Calculated properties

compound  symmetry  case  method  remark  result  measured
AgAsO2  P4mm  under 1.5 GPa  AM05  doubtful  density of states within about 0.2 eV of the Fermi level 0.110 states/eV per atom  -
L12 Fe3Pd  -  -  DFT-r2SCAN  -  density of states within about 0.2 eV of the Fermi level 0.973 states/eV per atom; mean Fermi velocity 3.165 10⁵ m/s; spin polarisation near the Fermi level -74.28 %; largest spin moment on one atom 3.029 μB  -
CsCl-type RhAl  -  under 6 GPa  DFT-PBE  -  density of states within about 0.2 eV of the Fermi level 0.271 states/eV per atom; mean Fermi velocity 5.724 10⁵ m/s  -
ordered Hf0.25Zr0.5Ti0.25N  C2/m  -  vdW-DF-cx  -  density of states within about 0.2 eV of the Fermi level 0.370 states/eV per atom  -
ordered Hf0.5Zr0.5Si0.75Ge0.25  Pm  (001)-plane biaxial strain: -2.4%  DFT-PBEsol  -  density of states within about 0.2 eV of the Fermi level 0.266 states/eV per atom; energy relative to the unstrained cell 17.21 meV/atom; mean in-plane stress, positive in tension -6.878 GPa  -
Hg3P2  Pn-3m  on the lattice of Hg3As2  DFT-PBE  -  density of states within about 0.2 eV of the Fermi level 0.538 states/eV per atom  -
Nb2S5  I4/mmm  at 2 GPa  DFT-PBEsol  -  density of states within about 0.2 eV of the Fermi level 0.422 states/eV per atom  -
Sr2NbHfO6  P4/mmm  under 8 GPa  DFT-PBEsol  -  density of states within about 0.2 eV of the Fermi level 0.212 states/eV per atom  -
Pd3Bi2AlI2  I-4m2  -  rSCAN  -  density of states within about 0.2 eV of the Fermi level 0.346 states/eV per atom  -
Pd4AuAgSn4  Pm  +4.5% shear, axes [100] and [010]  optB88-vdW  -  density of states within about 0.2 eV of the Fermi level 0.344 states/eV per atom  -
Rh2P  Fm-3m  on the lattice of Rh2As  DFT-PBEsol  -  density of states within about 0.2 eV of the Fermi level 0.373 states/eV per atom; mean Fermi velocity 7.544 10⁵ m/s; shear modulus (Hill average) 60.51 GPa; Young's modulus (Hill average) 159.6 GPa; elastic constant C11 337.6 GPa; elastic constant C12 51.65 GPa  -
TiNiGe2  Pmn21  (001)-plane biaxial strain: -1.5%  DFT-PBEsol  -  density of states within about 0.2 eV of the Fermi level 0.412 states/eV per atom; energy relative to the unstrained cell 5.516 meV/atom; mean in-plane stress, positive in tension -4.159 GPa  -
CoCu  P-6m2  -  WC  -  density of states within about 0.2 eV of the Fermi level 1.019 states/eV per atom; mean Fermi velocity 3.171 10⁵ m/s; spin polarisation near the Fermi level -66.04 %; largest spin moment on one atom 1.645 μB  -
Ni2CuSn  Amm2  at 6 GPa  DFT-r2SCAN  -  density of states within about 0.2 eV of the Fermi level 0.555 states/eV per atom  -
Ti2NbMoN4  P3m1  -0.5% axial strain in the [1-100] direction  PW91  -  density of states within about 0.2 eV of the Fermi level 0.644 states/eV per atom  -
IrNi2Si6  P-3m1  -  DFT-PBE  -  density of states within about 0.2 eV of the Fermi level 0.281 states/eV per atom  -
AlSn  P-6m2  -  DFT-r2SCAN  -  density of states within about 0.2 eV of the Fermi level 0.374 states/eV per atom  -
Sn2FeNbO6  P4/mmm  -  DFT-PBEsol  -  density of states within about 0.2 eV of the Fermi level 0.322 states/eV per atom; spin polarisation near the Fermi level -50.42 %; largest spin moment on one atom 2.694 μB  -
hcp Ag  P63/mmc  -  DFT-PBEsol  -  density of states within about 0.2 eV of the Fermi level 0.290 states/eV per atom; shear modulus (Hill average) 35.43 GPa; Young's modulus (Hill average) 96.53 GPa; elastic constant C11 165.0 GPa; elastic constant C12 101.2 GPa; elastic constant C13 80.61 GPa  Ag (Fm-3m): Young's modulus 81 GPa; Ag (fcc, Fm-3m): shear modulus 28 GPa
Mo2Cr  P-3m1  -  DFT-r2SCAN  -  density of states within about 0.2 eV of the Fermi level 0.894 states/eV per atom  -
NiCo2S4  C2/m  -  revPBE  -  density of states within about 0.2 eV of the Fermi level 0.665 states/eV per atom; shear modulus (Hill average) 44.38 GPa; Young's modulus (Hill average) 114.8 GPa; Poisson's ratio (Hill average) 0.294; longitudinal speed of sound in a polycrystal 5.551 km/s; transverse speed of sound in a polycrystal 3.001 km/s  -
VSnS4  Cmmm  under 1 GPa  DFT (LDA)  -  density of states within about 0.2 eV of the Fermi level 0.478 states/eV per atom; spin polarisation near the Fermi level 52.66 %; largest spin moment on one atom 0.867 μB  -
FeAuB8  C2/m  keeping the FeCuB8 lattice  DFT-PBEsol  -  density of states within about 0.2 eV of the Fermi level 0.180 states/eV per atom  -
ordered Ta0.5Nb0.5C  P-6m2  -  DFT-PBEsol  -  density of states within about 0.2 eV of the Fermi level 0.441 states/eV per atom; mean Fermi velocity 6.031 10⁵ m/s  -